Zr diffusion along the coincidence interface of Cu(111) with C-terminated 3C-SiC(-1-1-1), periodic interface cell with 13:9 surface cells, 13.9° between the lattices, SiC strain -1.4% × -1.4% by r2SCAN (remark: this method missed its lab check; an idealized interface) → E_segr vs the solute in its ground-state site in bulk Cu (<0 = bound) -2.07 eV